Compound; System; Functional; Remark; ΔE‡ (from the adsorbed state) [eV]; Energy of the transition state above the separated reactants [eV]; Reverse barrier from the adsorbed products [eV]; Effective energy barrier including the desorption step (largest climb from any state to any later state) [eV]
hydroxylated α-cristobalite SiO2(101) with 4.9 single silanols per nm²; "reaction O-Ni(acac)* + HCOOH → O-Ni(O2CH)* + Hacac (co-reactant's ligand exchange; following O-H* + Ni(acac)2 → O-Ni(acac)* + Hacac; the grafted Ni is bonded to one O and one OH of the surface), 1.63 nm² cell"; rev-vdW-DF2//r²SCAN+rVV10; r2SCAN+rVV10 missed its lab check on barriers; 1.07; -0.05; 0.10; 1.83